Simulation summary

When a regular Si-N bond near the interface of nitrided SiO2 on the polar faces of 4H-SiC (0.3 Å into the amorphous SiO2 from interface 1, the Si face, (0001), of 4H-SiC against nitrided SiO2, total charge 0, reaction: Si-N + NH3 → Si-NH2 + H-N) is calculated with RPBE (remark: one path at one site in one model; not checked against measurements), the initial-state energy, E_IS, with the lone neutral site and NH3 in the gas phase as the energy zero is 1.16 eV and the final-state energy relative to the isolated neutral site and gas-phase NH3 is 3.08 eV.